First-principles data

HSE06 gives Sr on Hf's site in HfZrO4 in Pc (polar orthorhombic phase, Hf and Zr in alternate (001) planes, charge -1, spin 1/2, about C1 symmetry, nucleus: Hf with 7 O at 2.03 to 2.26 Å, 2.08 Å from the atom with the most spin) (remark: this charge is never the stable one) a Voronoi atomic spin population ρ of -0.014 electrons, a site-projected net spin of s character (PAW sphere) of -0.001 electrons, a p-orbital spin population in the atom's PAW sphere of -0.001 electrons and a d contribution to the site's PAW-sphere spin magnetisation of -0.013 electrons. TASK on r2SCAN geometries gives Ga_Zn-doped cubic ZnS (F-43m) at 6.25% Zn-site occupancy (1.6×10^21 cm^-3) (periodically doped with neutral impurities, r2SCAN cell parameters from before doping, excluding SOC) (remark: not checked against measurements) a theoretical mean energy of the majority-spin Ga s level in the gap above the valence band edge of 2.85 eV, a theoretical lower edge of the majority-spin Ga s in-gap level relative to the valence band maximum of 2.73 eV, a theoretical upper edge of the majority-spin Ga s in-gap level relative to the VBM of 2.89 eV, a fractional occupation of the majority-spin Ga s level within the gap of 100 % and a Ga projection of the majority-spin Ga s-like in-gap band of 41 %. r2SCAN ΔSCF on r2SCAN+rVV10 geometries gives a surface O atom (bonded to H and Zr, and to Hf of the adsorbate; donating an H bond to O; 0.9 Å above the adsorbate-free surface's top heavy atom) beside reacted HfCp2Cl2 (split into C10H10ClHf (on O) and Cl (on Zr)) on hydroxylated monoclinic ZrO2(-111), with 4.5 bridging OH per nm² (coverage 0.75 per nm²) (remark: its lab check passed, but had no case like this; other products may be lower) a binding energy Eb of the oxygen 1s level with respect to the vacuum level of the surface without adsorbates (calibrated to one measured line) of 536.34 eV, an O 1s BE shift from the substrate signal of 1.68 eV, an O 1s XPS shift due to initial-state effects, measured from the substrate's own peak of 0.93 eV and a final-state term of ΔEB(O 1s) relative to the substrate peak of 0.75 eV. rev-vdW-DF2 predicts that the reaction CHC(O)CCHO* + O* → CC(O)CCHO* + OH* on the Ir(100) surface has a C-H bond length in the transition state (breaking bond) of 1.40 Å, a H-O bond length in the transition state (forming bond) of 1.25 Å, an imaginary frequency of the transition state (magnitude, rigid slab) of 1543 cm-1, a net Bader charge of the adsorbate at the transition state of -1.50 e and a zero-point energy contribution to the forward activation barrier of -0.15 eV. rev-vdW-DF2//r2SCAN+rVV10 gives the reaction O-SnBr3* + H2O → O-SnBr2(OH)* + HBr (co-reactant's ligand exchange; following O-H* + SnBr4 → O-SnBr3* + HBr; the grafted Sn is bonded to three O of the surface) on amorphous InGaZnO4 surface with an OH density of 6.9 nm⁻² (1.16 nm² surface cell) (remark: r2SCAN+rVV10 missed its lab check on barriers; a lower path may exist; one patch of a glass that a learned potential made; other bonds change too; the barrier may be largely the molecule's release from another site; the saddle may be that of another motion) an activation barrier from the adsorbed state of 1.42 eV, an ETS − E(separated reactants) of 0.46 eV, a reverse barrier height with respect to an intermediate of 0.58 eV and a maximum uphill energy along the full pathway through desorption, from any state to any later one of 1.76 eV. PBEsol ΔSCF on r2SCAN+rVV10 geometries predicts that a C atom (in CH3; bonded to 3 H, and to Si of the surface) of reacted AlMeCl2 (split into AlCl3 (with Cl from the slab, with no bond to the surface) and CH3 (on Si)) on Cl-terminated Si(100)-(2×1) (one Cl per dimer atom) (areal coverage of 0.85 per square nanometer) (remark: not checked against measurements; other products may be lower) has a core-level C 1s binding-energy shift (relative to C bonded to 3 H and Al in gaseous AlMeCl2) of -0.88 eV. RPBE//rev-vdW-DF2 gives the reaction Hf(CH3O)(MeCp)2(NH2)* → Hf(CH3O)(MeCp)2* + NH2* on Hf/N-terminated HfN(100) (remark: this method puts whole depositions too far uphill) a surface reaction energy ΔE, each adsorbate in its own cell of 0.50 eV. LAK on r2SCAN geometries gives an O atom (bonded to 2 Ga and 1 Zn; 2.57 Å from the defect) at an O vacancy with one H 3.9 Å away (charge -1; as H on metal; the missing O was bonded to 1 In, 2 Ga and 1 Zn; the metals nearest to the vacant site are Zn at 1.5 Å, Ga at 1.8 Å, Ga at 2.1 Å, Zn at 2.6 Å and In at 3.6 Å) in amorphous 2:3:1 indium-gallium-zinc oxide (remark: such values missed their lab check; a learned potential made the glass; metals trap two of the electrons, and in HSE06 such forms are almost never as stable as charge +1; the sign means little, as η is near 1) a C_Q (e²qQ/h) of ¹⁷O of 2.99 MHz. r2SCAN+rVV10 predicts that the band of the N-H stretch of weakly hydrogen-bonded NH bonded to Al and Hf (one mode per cell) at the reacting site before the step N-H* + N-Hf(NH2)3* → (N)2Hf(NH2)2* + NH3 (earlier: HfCl4 binds at N-H and loses Cl as HCl, then NH3 replaces the grafted group's Cl with NH2, releasing HCl (three times)) on (10-10) surface of AlN with one NH2 group bonded to each outermost aluminum and one hydrogen atom to each outermost nitrogen (cell area 0.9 nm²) has a harmonic frequency ω of 3427 cm-1 and a harmonic wavenumber after deuteration (H → D) of 2503 cm-1. rev-vdW-DF2 + harmonic transition-state theory gives diffusion of subsurface B toward the W(110) surface (B areal density 1.8 nm⁻², from the energetically preferred site 2.15–4.3 Å below the surface to that in the top 2.15 Å) (remark: not checked against measurements) a rate constant at 200 °C expressed as log₁₀(k/s⁻¹) of -4.5, a rate constant at 300 °C expressed as log₁₀(k/s⁻¹) of -1.4 and a rate constant at 400 °C expressed as log₁₀(k/s⁻¹) of 0.8. rev-vdW-DF2 predicts that the surface step Co(CH2CHCH2)(CO)3* + H* → Co(CO)3* + CH3CHCH2* on the Co/Si-terminated CoSi(100) surface at a preadsorbed H coverage of 15.4 nm⁻² (surface cell area 1.56 nm²) (remark: this method missed its lab check on clean surfaces' barriers; the clean surface's value is doubtful; the barrier may be too low, as DFT didn't follow the whole path; only an estimate, as no saddle converged; the clean surface's cell may differ in width; further bonds break past the saddle; it binds differently on the clean surface) has a ΔEa,app (covered − clean), with gas-phase reference states of 1.53 eV. r2SCAN gives ZnS (zinc sulfide) in P63mc, #186 (WZ, (0001)[1-100] shear loading, other σij = 0) a shear-induced dilatation at 35% shear strain of -4.0 %. r2SCAN gives one additional He atom incorporated in an amorphous Ti35Si22N43 matrix (in one cell, at the most stable site, with nearby atoms N 2.62, N 2.73, Si 2.91, Ti 3.01, Ti 3.07, Ti 3.52, Ti 3.65 Å away) (remark: a lowest site has an imaginary mode, so a lower one may exist; a learned potential made the glass) a lowest of three He normal-mode frequencies (imaginary), host fixed of 85 cm-1, a second-highest of the three vibrational frequencies of He in the frozen host of 90 cm-1 and a highest of the three He vibrational frequencies with host atoms fixed of 299 cm-1. r2SCAN+rVV10//rev-vdW-DF2 gives gaseous AlC7H23N2Si2 in the saturated vapor over solid Al2(hmds)2(Me)2(NH2)2 (molecular crystal, space group P21/c, Z = 2 in the primitive cell, hypothetical structure based on the Ga analogue) (remark: the same calculation in rev-vdW-DF2 missed its lab check on differences between like compounds; melting and decomposition are ignored; a very soft mode may overstate the entropy and pressure) a mole fraction at the temperature giving a vapor pressure of 1 Torr of 4.3e-06. r2SCAN-D4//rev-vdW-DF2 gives gaseous GaC8H20NO in the saturated vapor over solid Ga2(C6H14NO)2(Me)4 (C6H14NO has SMILES CC(C)N([O-])C(C)C) (molecular crystal, space group P-1, 1 formula unit per primitive cell, hypothetical packing copied from the Al analogue) (remark: the same calculation in rev-vdW-DF2 missed its lab check on differences between like compounds; melting and decomposition are ignored; this method overstates metal-organics' vapor pressures, on average over tenfold) a mole fraction at the temperature giving a vapor pressure of 1 Torr of 0.0027. PBEsol on HSE06 geometries gives Ti_Hf in HfO2 (hafnium oxide) in Pca21, #29 (charge -2, spin 1, about C1 symmetry, nucleus: Ti with 7 O at 2.15 to 2.40 Å, part of the defect and with the most spin) (remark: transition-metal guests' couplings missed their lab check; the electron may be partly the host's own; the orbital term is left out, and may be large) a ⁴⁷Ti anisotropic hyperfine coupling b (A∥ = a + 2b) of -1.89 MHz. PBEsol ΔSCF on r2SCAN+rVV10 geometries gives a C atom (in C2H5Zn; bonded to 2 H, C and Zn) of the adsorbed product of the step ZnEt2 → ZnEt* + Et* on bare Cu(110) slab (areal coverage of 0.93 per square nanometer) (remark: not checked against measurements; the product may have lower forms) a core-level C 1s binding-energy shift (relative to C bonded to 2 H, C and Zn in gaseous ZnEt2, after adding the adsorbate-free surface's work function) of -1.94 eV. PBEsol gives Ta_i in CaF2 (calcium fluoride) in Fm-3m, #225 (at the global minimum of its migration energy profile) (remark: not checked against measurements) an Ω_rel for q = +2 with EF at the valence-band maximum of 20.6 Å³ and an Ω_rel for q = +2 with EF at the conduction-band minimum of 42.3 Å³. HSE06 gives the V_N–H_i pair in β-silicon nitride in P63/m, #176 (N sublattice position coordinated by 3 Si atoms, mean separation 1.74 Å, total spin magnetization 0 μB (charge state 0), 1 μB (charge state -1), metastable state of the 0 defect) (remark: one charge is never the lowest (negative U); such energies were too low in their lab check) a vertical emission energy for recombination of a conduction band electron with the defect in charge state 0 of 0.47 eV, a vertical optical transition energy for electron ionization at q = -1 of 3.35 eV, a vertical photoluminescence energy for hole capture at charge -1 of 2.42 eV and a vertical photoionization energy for hole emission from charge state 0 of 5.30 eV. r2SCAN+rVV10 + harmonic transition-state theory gives an O vacancy near the interface of amorphous Al2O3 on monolayer MoS2 (1.5 Å into the amorphous Al2O3 from interface 1, total charge +2, reaction: H in the O vacancy + H on a nearby anion → the vacancy + H2) (remark: one path at one site in one model; may include a change elsewhere in the stack; only H's modes are counted; no tunnelling; not checked against measurements) a kH/kD for the forward reaction at 125 °C of 3.2 and a kH/kD for the forward reaction at 400 °C of 2.2. PBEsol ΔSCF on r2SCAN+rVV10 geometries predicts that a C atom (in C4H13N2Si; bonded to 3 H and N; one of 4 alike) of the adsorbed product of the step SiH(NMe2)3 → SiH(NMe2)2* + NMe2* on clean Ge(100)-p(2×2) with buckled dimers (areal coverage of 0.78 per square nanometer) (remark: its lab check passed, but had no case like this; the product may have lower forms) has a binding energy Eb of the carbon 1s level with respect to the vacuum level of the surface without adsorbates (calibrated to one measured line) of 290.68 eV. r2SCAN+rVV10 gives the removal of one surface atom as H2O(g) on bare SrO-terminated tetragonal SrTiO3(001) after adsorption of 5.0 HF per nm² (1.21 nm² surface cell) (remark: not checked against measurements; a rebuilt layer, which a real surface needn't reach; an upper bound) an E_rem, lowest value among the sites found, any ligands sourced from the surface of 1.37 eV. one-shot HSE06 on r2SCAN+rVV10 orbitals and geometries predicts that a freestanding rutile-type SnO2 (P42/mnm) nanosheet with (110) faces and a thickness of 4 cation layers (p(2×1), both faces with 1 O replaced by 2 Cl apiece, per 43 Å² cell) (remark: this method missed its lab check; the k-mesh can miss a band edge) has an ionization energy from the bulk VBM averaged over both surfaces of 9.54 eV. r2SCAN+rVV10 predicts that a C atom (in C2H6N; bonded to 3 H and N, and to 2 Ti of the surface) of reacted SiMe2(NMe2)2 (split into C4H10NSi (on Ti), 2 × H (on Ti) and C2H6N (on Ti)) on bare Ti(0001) slab (areal coverage of 0.84 per square nanometer) (remark: other products may be lower) has a minimum bond distance r_min(C–H) of 1.09 Å, a distance from C to its farthest bonded H neighbor of 1.18 Å, a carbon–nitrogen bond length of 1.43 Å, a shortest adsorbate–surface C–Ti distance of 2.50 Å, a longest C–Ti bond length to the surface of 2.66 Å and a vertical distance above the highest heavy atom of the adsorbate-free surface of 2.1 Å.